First-principles data

formula, symmetry, case, functional, nearest-neighbor P-As distance (charge state 0) [angstrom], "distance of the P atom from the lattice site, charge 0 [angstrom]", nearest-neighbor P-As distance (charge state -1) [angstrom], "distance of the P atom from the lattice site, charge -1 [angstrom]"
luzonite Ga3AlAs4, P-43m, "P on Ga's site, an ordered alloy", r2SCAN, 2.50, 0.01, 2.37, 1.18